Computed values

With r²SCAN, we obtain for Y6CTe3S2 (C2/m) a ⟨V_Bader⟩(Y) of 16.1 Å3, a ⟨V_Bader⟩(C) of 23.1 Å3, a ⟨V_Bader⟩(Te) of 38.4 Å3 and a ⟨V_Bader⟩(S) of 27.9 Å3.
Calculations on MnPbKCl6 (C2/c) with r²SCAN+U+rVV10 yield a ⟨V_Bader⟩(K) of 21.5 Å3, a ⟨V_Bader⟩(Pb) of 25.5 Å3, a ⟨V_Bader⟩(Mn) of 9.6 Å3 and a ⟨V_Bader⟩(Cl) of 33.4 Å3.
Calculations on Al2CuZr5 (Pbam) with r²SCAN yield a ⟨V_Bader⟩(Zr) of 18.6 Å3, a ⟨V_Bader⟩(Cu) of 19.8 Å3 and a ⟨V_Bader⟩(Al) of 23.2 Å3.
Calculations on Fr5Br2Cl3 (C2/m) with r²SCAN+rVV10 yield a ⟨V_Bader⟩(Fr) of 45.0 Å3, a ⟨V_Bader⟩(Br) of 48.2 Å3 and a ⟨V_Bader⟩(Cl) of 39.1 Å3.
Calculations on PtRhFe2 (Pmmm) with r²SCAN yield a ⟨V_Bader⟩(Fe) of 10.0 Å3, a ⟨V_Bader⟩(Rh) of 15.9 Å3 and a ⟨V_Bader⟩(Pt) of 18.1 Å3.
With r²SCAN+U, we obtain for Ba2TiTaO6 (Immm) a ⟨V_Bader⟩(Ba) of 21.1 Å3, a ⟨V_Bader⟩(Ti) of 8.1 Å3, a ⟨V_Bader⟩(Ta) of 8.9 Å3 and a ⟨V_Bader⟩(O) of 12.7 Å3.
Calculations on Ga5CuLa6 (Cmmm) with r²SCAN yield a ⟨V_Bader⟩(La) of 24.8 Å3, a ⟨V_Bader⟩(Cu) of 24.7 Å3 and a ⟨V_Bader⟩(Ga) of 29.2 Å3.
Calculations on ReEu3O6 (P2_1/c) with r²SCAN yield a ⟨V_Bader⟩(Eu) of 16.5 Å3, a ⟨V_Bader⟩(Re) of 10.6 Å3 and a ⟨V_Bader⟩(O) of 13.3 Å3.
Calculations on FePd12In3 (P4/mmm) with r²SCAN yield a ⟨V_Bader⟩(Fe) of 10.8 Å3, a ⟨V_Bader⟩(Pd) of 16.2 Å3 and a ⟨V_Bader⟩(In) of 14.6 Å3.
With r²SCAN, we obtain for NiNbZrP (P2_1/m) a ⟨V_Bader⟩(Zr) of 14.0 Å3, a ⟨V_Bader⟩(Nb) of 15.0 Å3, a ⟨V_Bader⟩(Ni) of 15.6 Å3 and a ⟨V_Bader⟩(P) of 17.6 Å3.
With r²SCAN, we obtain for Au5Sb (Cmmm) a ⟨V_Bader⟩(Au) of 18.7 Å3 and a ⟨V_Bader⟩(Sb) of 19.0 Å3.
With r²SCAN, we obtain for TaGa2Sr3O9 (P-3m1) a ⟨V_Bader⟩(Sr) of 15.7 Å3, a ⟨V_Bader⟩(Ga) of 6.6 Å3, a ⟨V_Bader⟩(Ta) of 8.6 Å3 and a ⟨V_Bader⟩(O) of 12.6 Å3.